First-principles data

According to ΔSCF r²SCAN, a charge-neutral OV centre with a single back-site carbon in 3C-SiC under an applied strain of (−1, −1, 0)% has a zero-phonon line of 1.172 eV. According to VASP (PBE, initial state), the Cl–Si(O)(O)–Si–Br dimer structure subjected to +1% applied strain has a Si 2p shift of the right atom of 0.49 eV. According to r²SCAN, Rh₃Te₈ (space group R3̄) has a formation energy of -0.39 eV per atom. According to r²SCAN, B₃V₂ (space group Cmcm) has a calculated band gap of 0.00 eV. At the r²SCAN+rVV10 level, the (001) face of Bi₂ClO₄Y (space group P4/mmm) shows a semilocal ionisation energy of 6.92 eV and a semilocal electron affinity of 5.12 eV. At the r²SCAN level, KNb2S4 (space group P-6m2) shows a largest atomic moment of 0.14 μB, a magnetisation of 0.00 T, a size of the spin polarisation at Fermi level of 43 % and a lead of parallel spins over the best other order of 5 meV per magnetic atom. At the VASP (PBE-TS) level, the system CHI₃ shows a lattice energy of 79.6 kJ/mol and a molar volume of 92.5 cm³/mol. At the DD-RSH-CAM with spin-orbit coupling level, AgCdInS₃ (space group R3m) shows a calculated band gap of 1.51 eV.